* Ni6PdCo2 in C2/m, No. 12, neutral Pd-on-Ni antisite (Pd_Ni) (next to 3 Co and 9 Ni), supercell of 36 atoms: r2SCAN meta-GGA average outward breathing displacement of the defect's nearest neighbours 0.054 angstrom, greatest distance moved by any host atom 0.065 angstrom
* AlZnLa in Imm2, No. 44, neutral Zn-on-La antisite (Zn_La) (site 1 of 2), supercell of 24 atoms: r2SCAN meta-GGA average outward breathing displacement of the defect's nearest neighbours -0.064 angstrom, greatest distance moved by any host atom 0.179 angstrom
* SnInNi2 in Pmm2, No. 25, neutral Ni-on-Sn antisite (Ni_Sn) (site 2 of 3), supercell of 24 atoms: r2SCAN meta-GGA average outward breathing displacement of the defect's nearest neighbours -0.061 angstrom, greatest distance moved by any host atom 0.081 angstrom
* InIr2Zr in P4/mmm, No. 123, neutral Ir-on-In antisite (Ir_In), supercell of 32 atoms: r2SCAN meta-GGA average outward breathing displacement of the defect's nearest neighbours -0.070 angstrom, greatest distance moved by any host atom 0.188 angstrom
* Nb2ZrHfS8 in C2/m, No. 12, neutral S vacancy (V_S) (site 4 of 4), supercell of 24 atoms: r²SCAN+D3(BJ) average outward breathing displacement of the defect's nearest neighbours 0.009 angstrom, greatest distance moved by any host atom 0.086 angstrom
* Ta2WMo2 in Fmm2, neutral Ta vacancy (next to 4 Mo and 4 Ta), 35-atom cell: r2SCAN meta-GGA average outward breathing displacement of the defect's nearest neighbours -0.070 angstrom, greatest distance moved by any host atom 0.091 angstrom
* Pb3SSeTe in P3m1, No. 156, neutral Te vacancy (V_Te) (site 2 of 2), supercell of 36 atoms: r2SCAN meta-GGA average outward breathing displacement of the defect's nearest neighbours -0.186 angstrom, greatest distance moved by any host atom 0.446 angstrom
* SnSi5C6 in Pmm2, No. 25, neutral C-on-Sn antisite (C_Sn), supercell of 72 atoms: r2SCAN meta-GGA average outward breathing displacement of the defect's nearest neighbours -0.388 angstrom, greatest distance moved by any host atom 0.408 angstrom
* ZnCu2GeS2Se2 in Fmm2, No. 42, neutral Cu-on-S antisite (Cu_S), supercell of 40 atoms: r2SCAN meta-GGA average outward breathing displacement of the defect's nearest neighbours 0.119 angstrom, greatest distance moved by any host atom 0.387 angstrom
* ZrHf2Ca3As6 in C2/m, No. 12, neutral Hf vacancy (V_Hf), supercell of 36 atoms: r2SCAN meta-GGA average outward breathing displacement of the defect's nearest neighbours 0.031 angstrom, greatest distance moved by any host atom 0.096 angstrom
* Mo3Nb3CN5 in P3m1, No. 156, neutral N vacancy (V_N) (site 5 of 5), supercell of 48 atoms: r2SCAN meta-GGA average outward breathing displacement of the defect's nearest neighbours -0.027 angstrom, greatest distance moved by any host atom 0.065 angstrom
* Ag2ZnCl4 in I-4, neutral Cl vacancy, 35-atom cell: r2SCAN meta-GGA average outward breathing displacement of the defect's nearest neighbours -0.687 angstrom, greatest distance moved by any host atom 0.819 angstrom